Computed values

Compound  Case  Method  Remark  Result
model Ru native oxide: disordered RuO$_{2}$ overlayer on Ru(0001), 3.8 OH per nm²  reaction Ru(EtCp)2 → C14H17Ru* + H* (by C-H scission, on the surface's metal atoms; Ru(EtCp)2 = bis(ethylcyclopentadienyl)ruthenium) at a full inhibitor layer of aniline (bound by aniline + OH* → C6H6N* + H2O; 3.8 per nm²), at a gas pressure of 10 Pa, in a 1.57 nm² simulation cell  transition-state theory on r2SCAN+rVV10  not checked against measurements; from a constrained structure, not a true saddle; one patch of a glass that a learned potential made; other bonds change too; with estimated vibrations  log10 of the pre-exponential factor for the reaction from the adsorbed state in s⁻¹ at 250 °C 13.5
amorphous SiO$_{2}$ with 4.1 OH per 100 Å² of surface  reaction [C4H12NSi]* + RuCpEt(CO)2 → [C4H12NSi]Ru(C5H5)Et(CO)* + CO (RuCpEt(CO)2 = dicarbonyl(cyclopentadienyl)(ethyl)ruthenium) at a full inhibitor layer of bis(dimethylamino)dimethylsilane (bound by SiMe2(NMe2)2 + H* → SiC4H12N* + C2H7N; 2.1 per nm²), slab cell with a surface area of 1.45 nm²  rev-vdW-DF2//r2SCAN+rVV10  not checked against measurements; from a constrained structure, not a true saddle; one patch of a glass that a learned potential made; the slab has a lower form  apparent activation energy relative to the separated reactants 1.84 eV; activation barrier from the adsorbed state 2.56 eV
W(110) (clean surface)  tris(methylcyclopentadienyl)yttrium adsorbed, slab cell with a surface area of 1.13 nm²  r2SCAN+rVV10  crowded by its periodic images; the adsorbed molecule has a nearly broken bond  adsorption energy for molecular (undissociated) adsorption, negative if favorable -3.92 eV
bare Mo(110)  MoCl5 adsorbed on a full inhibitor layer of (dimethylamino)dimethyl(3,3,3-trifluoropropyl)silane (bound by SiMe2(C2H4CF3)(NMe2) → SiC7H15NF3* + ½ H2; 2.0 per nm²), less one molecule per cell,, 1.54 nm² cell  rev-vdW-DF2//r2SCAN+rVV10  not checked against measurements; its electronic state is in doubt  adsorption energy for molecular (undissociated) adsorption, negative if favorable -6.33 eV
hexagonal La$_{2}$O$_{3}$(0001) surface with a hydroxyl density of 10.0 OH/nm²  MoO2Cl2 adsorbed on a full inhibitor layer of butanethiol (bound by BuSH + OH* → C4H9S* + H2O; 5.8 per nm²), at a gas pressure of 10 Pa, in a 1.20 nm² simulation cell  transition-state theory on rev-vdW-DF2//r2SCAN+rVV10  not checked against measurements; the slab has a lower form; the surface has many forms, and lower ones may exist; with estimated vibrations  log10 θ$_{eq}$ of the intact molecule at 400 °C, neglecting reactions -11.5
bare TiN(100)  reaction Mo(cht)(CO)3 → C10H7MoO3* + H* (by C-H scission, on the surface's metal atoms; Mo(cht)(CO)3 = tricarbonyl(cycloheptatriene)molybdenum) at a full inhibitor layer of aniline (bound by aniline → C6H6N* + ½ H2; 4.5 per nm²), 1.78 nm² cell, gas at 10 Pa  transition-state theory on optB88-vdW//r2SCAN+rVV10  not checked against measurements; from a constrained structure, not a true saddle; other bonds change too; with estimated vibrations  k$_{B}$ T² d ln k/dT for the reaction from the adsorbed state at 250 °C 4.58 eV; log10(k/s⁻¹) from the adsorbed state at 250 °C -33.3; log10 γ (γ = reaction probability per collision) at 250 °C -46.2
amorphous Al2O3 with 7.2 OH per nm²  reaction O-[C3H9Si]* + WF6 → O-WF5* + [C3H9Si]F at a full inhibitor layer of (dimethylamino)trimethylsilane (bound by SiMe3(NMe2) + H* → SiC3H9* + C2H7N; 2.7 per nm²), 1.11 nm² cell  HSE06-D3(BJ)//r2SCAN+rVV10  not checked against measurements; one patch of a glass that a learned potential made; the slab has a lower form  apparent activation energy relative to the separated reactants 0.67 eV; activation barrier from the adsorbed state 1.12 eV; E(adsorbed products) − E(separated reactants) -1.85 eV; overall reaction energy, separated reactants to separated products -1.07 eV
a-Si$_{3}$N$_{4}$ slab terminated by NH$_{2}$ (4.3 nm⁻²) and NH (4.3 nm⁻²)  reaction NH2* + OctPO3H2 → C8H18O3P* + NH3 (OctPO3H2 = octylphosphonic acid), at a gas pressure of 10 Pa, in a 2.33 nm² simulation cell  transition-state theory on ωB97M-V//r2SCAN+rVV10  r2SCAN+rVV10 missed its lab check on sticking probabilities; its edge-sharing tetrahedra may be unusually reactive; one patch of a glass that a learned potential made; other bonds change too; the slab has a lower form  log10(net TOF / s⁻¹) at 150 °C, without competing reactions 3.9; log10(net TOF / s⁻¹) at 350 °C, without competing reactions 3.4; log10(net TOF / s⁻¹) at 450 °C, without competing reactions 2.1
bare Co(0001)  reaction MoCl5 → MoCl5* (between the inhibitors) at a full inhibitor layer of ethanol (bound by EtOH → C2H5O* + ½ H2; 5.4 per nm²), 1.47 nm² cell  rev-vdW-DF2//r2SCAN+rVV10  not checked against measurements; the inhibitors move aside, over an unknown barrier  E(adsorbed products) − E(separated reactants) -1.18 eV
amorphous HfO2 with 6.7 OH per nm²  reaction [C4H7O2]* + Hf(NMe2)4 → NMe2* + [C4H7O2]Hf(NMe2)3* (Hf(NMe2)4 = tetrakis(dimethylamido)hafnium) at a full inhibitor layer of butanoic acid (bound by nPrCOOH + OH* → C4H7O2* + H2O; 5.0 per nm²), less one molecule per cell,, 1.19 nm² cell  rev-vdW-DF2//r2SCAN+rVV10  not checked against measurements; a higher saddle may lie on the way; from a constrained structure, not a true saddle; one patch of a glass that a learned potential made  apparent activation energy relative to the separated reactants 2.64 eV; activation barrier from the adsorbed state 3.35 eV
Si$_{0.5}$Ge$_{0.5}$(100) carrying OH on the Si and H on the Ge of each dimer, alternately on either side of the row  reaction O-[C3H9Si]* + MoCl5 → O-MoCl4* + [C3H9Si]Cl at a full inhibitor layer of (dimethylamino)trimethylsilane (bound by SiMe3(NMe2) + H* → SiC3H9* + C2H7N; 3.3 per nm²), less one molecule per cell,, slab cell with a surface area of 1.22 nm²  optB88-vdW//r2SCAN+rVV10  not checked against measurements; an electron may have moved between the precursor and the surface; one random arrangement of the alloy  apparent activation energy relative to the separated reactants 1.08 eV; activation barrier from the adsorbed state 2.39 eV
Ru(0001) (clean surface)  triisobutylaluminium adsorbed on a full inhibitor layer of aniline (bound by aniline → C6H6N* + ½ H2; 1.9 per nm²), slab cell with a surface area of 1.57 nm²  rev-vdW-DF2//r2SCAN+rVV10  not checked against measurements  adsorption energy for molecular (undissociated) adsorption, negative if favorable -1.67 eV
Cu(111) (clean surface)  reaction Ru(tmm)(CO)3 → Ru(tmm)(CO)2* + CO* (Ru(tmm)(CO)3 = tricarbonyl(trimethylenemethane)ruthenium) at a full inhibitor layer of thiophene (bound by thiophene → C4H3S* + ½ H2; 4.7 per nm²), less one molecule per cell,, slab cell with a surface area of 1.48 nm²  r2SCAN+rVV10  not checked against measurements; from a constrained structure, not a true saddle; the inhibitors move aside, over an unknown barrier  apparent activation energy relative to the separated reactants 1.48 eV; activation barrier from the adsorbed state 2.03 eV; transition-state destabilization by the inhibitor (positive if raised), inhibited minus uninhibited surface at their respective best sites 2.10 eV
θ-TaN(0001), with a full layer of NH in the places of the next N  aniline adsorbed, at a gas pressure of 10 Pa, in a 0.89 nm² simulation cell  transition-state theory on optB88-vdW//r2SCAN+rVV10  not checked against measurements; a structure isn't fully relaxed; its electronic state is in doubt  log10 θ$_{eq}$ of the intact molecule at 250 °C, neglecting reactions -6.7
4H-SiC(0001) surface with each outermost Si atom capped by a single H  reaction Si-H* + Hf(NEtMe)4 → Si-NEtMe* + HfH(NEtMe)3 (Hf(NEtMe)4 = tetrakis(ethylmethylamido)hafnium), at a gas pressure of 10 Pa, in a 1.56 nm² simulation cell  transition-state theory on ωB97M-V//r2SCAN+rVV10  r2SCAN+rVV10 missed its lab check on sticking probabilities; a lower path may exist; on the hexagonally stacked one of this polytype's two terraces; with estimated vibrations  log10(k/s⁻¹) from the adsorbed state at 250 °C -15.0
hydroxylated rutile SnO2(110), with 4.7 terminal OH and 4.7 bridging OH per nm²  MoF6 adsorbed, 1.29 nm² cell  rev-vdW-DF2//r2SCAN+rVV10  not checked against measurements; includes a surface proton's move; sensitive to the slab's thickness  adsorption energy for molecular (undissociated) adsorption, negative if favorable -0.85 eV
OH-terminated wurtzite ZnO(0001) with a bridging hydroxyl density of 5.6 nm⁻²  reaction Mo(CO)6 → Mo(CO)5* + CO, at a gas pressure of 10 Pa, in a 1.08 nm² simulation cell  transition-state theory on HSE06-D3(BJ)//r2SCAN+rVV10  r2SCAN+rVV10 missed its lab check on sticking probabilities; the polar slab has an unscreened field  log10(net TOF / s⁻¹) at 150 °C, without competing reactions -4.7; log10(net TOF / s⁻¹) at 250 °C, without competing reactions -3.8; log10(net TOF / s⁻¹) at 350 °C, without competing reactions -3.2; log10(net TOF / s⁻¹) at 450 °C, without competing reactions -2.7
NH$_{2}$/H-terminated Si(100)-(2×1) (one of each per dimer, all NH$_{2}$ on the same side of the dimer row)  reaction N-H* + MoO2Cl2 → N-MoOCl2(OH)* at a full inhibitor layer of butanethiol (bound by BuSH + NH2* → C4H9S* + NH3; 3.4 per nm²), less one molecule per cell,, at a gas pressure of 10 Pa, in a 1.18 nm² simulation cell  transition-state theory on rev-vdW-DF2//r2SCAN+rVV10  not checked against measurements; with estimated vibrations  log10(k/s⁻¹) from the adsorbed state at 400 °C -3.1